DFT results

Calculations on interstitial N in InGaZnO4 (P2/m) (with its cations ordered, net spin 0 μB at charge +5 and 1 μB at charge +4) with r2SCAN (remark: one charge is never the lowest (negative U); an unsure charge correction; one charge would lose its carrier to a band; such energies were too low in their lab check) yield a vertical emission energy for radiative capture of an electron by the defect in charge state +5 of 1.00 eV and a vertical photoionization energy for hole emission from charge state +5 of 0.79 eV.

With rev-vdW-DF2//r²SCAN+rVV10, we obtain for the reaction SiH2Cl* → SiH2* + Cl* (decomposition of an adsorbed fragment; the group's Cl moves to a surface Si atom that is three or more bonds from its site, and its Si atom bonds to a surface Si atom that is two bonds from its site) at the two atoms of one dimer (Si-SiH2Cl and Ge-Cl) on otherwise bare Si(001)-(2×1) (periodic surface cell, 2.36 nm²) (remark: not checked against measurements) a reaction energy for forming the product at the most favourable site found of -0.70 eV.

With B3LYP-D4/C-PCM with no outer waters, we obtain for the aqueous [MoF2(OH)(H2O)3] complex (octahedral, spin multiplicity 4) a Mo–F bond length of 2.013 Å, a length of the Mo–O(H) bond of 2.034 Å, a shortest Mo–OH2 bond length of 2.223 Å and a greatest molybdenum–oxygen bond length to an aqua ligand of 2.253 Å.

Calculations on the gas-phase dissociation ZnCpEt → ZnEt + Cp with B2GP-PLYP-D3(BJ)//ωB97X-D3(BJ) (remark: not checked against measurements) yield a BDE at 0 K of 3.06 eV.

Calculations on the IrSi(011) slab with one Ni atom substituted at the Ir site 0.6 Å below its Si-terminated surface (indices refer to a cell with b < a < c) with BEEF-vdW on rescaled rev-vdW-DF2 geometries (remark: the same calculation in rev-vdW-DF2 missed its lab check on pure metals) yield a Ni-for-Ir replacement energy (reference states: ferromagnetic solid for Ni, elemental solid for Ir) of 0.06 eV and a ΔE_seg (this site minus the equivalent site at 3.5 Å depth) of -0.03 eV.

Calculations on PEt3 adsorbed on bare Cu(111) (molecularly adsorbed at 0.67 per nm²) with r²SCAN+rVV10 yield a surface distortion energy of 0.09 eV, a molecular deformation energy on adsorption of 0.09 eV, an E_int between the deformed adsorbate and surface of -2.17 eV and a dispersion component of the adsorption energy from the nonlocal correlation functional of -0.62 eV.

With rev-vdW-DF2//r²SCAN+rVV10, we obtain for the etch step (*NH)2(*O)SiF + HF(g) + HF(g) → (*NH)(*O)SiF2···*NH2 + HF(g) (HF adding across the Si-N back bond, with a second HF as the proton's relay; NH in place of two of the site's O neighbours) on hydroxylated α-cristobalite SiO2(101) with 4.9 single silanols per nm² (1.63 nm^2 surface supercell) (remark: not checked against measurements) a co-adsorption energy of both molecules before reaction (negative if bound) of -1.03 eV, an overall reaction energy, separated reactants to separated products of -0.30 eV, an energy of reaction at the most favorable site found, from isolated reactants to desorbed products of -0.41 eV and a ΔE_rxn (separated reactants → adsorbed products, before desorption) of -0.92 eV.

With LAK on r²SCAN geometries, we obtain for an O atom (bonded to 3 Ga; 3.99 Å from the defect) at interstitial H (charge +1; as a hydroxyl; nearest metals Ga at 2.2 Å, Ga at 2.3 Å, Ga at 2.6 Å, Ga at 2.9 Å and Ga at 2.9 Å) in amorphous Ga2O3 (remark: such values missed their lab check; a learned potential made the glass; includes a lasting rearrangement of the glass) a ¹⁷O quadrupole coupling constant (C_Q) of 5.28 MHz.

With r²SCAN + T-matrix and Boltzmann transport, we obtain for Sb on the As site (SbAs) in cubic boron monoarsenide (defect conc. 1E20/cm³, charge 0) (remark: this method missed its lab check) a mean phonon-defect scattering rate τ⁻¹ at 1.5 THz from the mass perturbation V_M alone of 0.10 ns⁻¹, a mean phonon-defect scattering rate τ⁻¹ at 2 THz from the mass perturbation V_M alone of 0.37 ns⁻¹, a mean phonon-defect scattering rate τ⁻¹ at 3 THz from the mass perturbation V_M alone of 3.4 ns⁻¹, a mean phonon-defect scattering rate τ⁻¹ at 4 THz from the mass perturbation V_M alone of 31 ns⁻¹, a mean phonon-defect scattering rate τ⁻¹ at 6 THz from the mass perturbation V_M alone of 28 ns⁻¹ and a mean phonon-defect scattering rate τ⁻¹ at 8 THz from the mass perturbation V_M alone of 27 ns⁻¹.

Calculations on Al on Si's site at the extrinsic stacking fault on (111) in Si (Fd-3m) (charge 0, with its carrier, as in a heavily doped crystal, relative to its site in the bulk) with PBEsol on rescaled r²SCAN geometries (VASP) (remark: not checked against measurements) yield a segregation energy in a cubic-stacked layer 1.2 Å from the fault centre of -0.081 eV and an E_seg (hexagonal stacking, 2.0 Å from the fault midplane) of -0.080 eV.

With HSE06 on r²SCAN geometries, we obtain for a Ga atom (bonded to 5 O; 3.75 Å from the defect) at interstitial H (charge -1; as a hydroxyl; nearest metals Zn at 2.6 Å, Zn at 2.6 Å, Zn at 2.6 Å, Zn at 2.7 Å and Zn at 2.7 Å) in a-GaZnO (Ga:Zn = 2:1) (remark: such values missed their lab check; a learned potential made the glass; metals trap two of the electrons, and in HSE06 such forms are almost never as stable as charge +1; includes a lasting rearrangement of the glass) a NQCC C_Q for Ga-71 of -15.2 MHz.

Calculations on AlN (wurtzite, P6_3mc) ((0001)-oriented film at 0% biaxial strain, lowest unconstrained polarization-switching path found for 48 formula units) with LDA (remark: not checked against measurements) yield a polarisation switching barrier of 97.3 meV per formula unit.

With r²SCAN+rVV10, we obtain for acetic acid (HAc) on a bare (10-10)-oriented GaN substrate (molecularly adsorbed at 1.01 per nm²) (remark: at best metastable, as a reacted form is lower in r2SCAN+rVV10) a surface distortion energy of 0.56 eV, a molecular deformation energy on adsorption of 2.63 eV, an E_int between the deformed adsorbate and surface of -4.82 eV and a dispersion component of the adsorption energy from the nonlocal correlation functional of -0.34 eV.

With PBE0-D3(BJ)//ωB97X-D3(BJ), we obtain for gaseous FeH2(CO)2⁻ (doublet, anion of: dicarbonyldihydridoiron) a quartet–doublet electronic energy gap (E_Q − E_D) of 0.40 eV.

With r²SCAN with HSE06 band edges + a polaron self-interaction correction, we obtain for Mg on the Si site (MgSi) in 4H-carborundum (P63mc) (Wyckoff 2a site, 4-fold coordinated by C, mean neighbour distance 1.88 Å) (remark: a lower state may be missing; may be too deep; the host's gap may be too narrow) a (-2/-1) CTL above the VBM of 1.28 eV and a (-2/-1) CTL below the CBM of 1.86 eV.

With r²SCAN+rVV10, we obtain for the reaction 1/2 O2(g) → O(surface) on Ru(0001) surface carrying 4.0 adsorbed oxygen atoms per nm², with no termination before adsorption (0.76 nm^2 surface supercell) (remark: this method missed its lab check) a mean differential reaction energy over the range from zero to this coverage of -3.28 eV and a mean energy of reaction for raising the coverage from 1.3 per nm² to this value of -3.28 eV.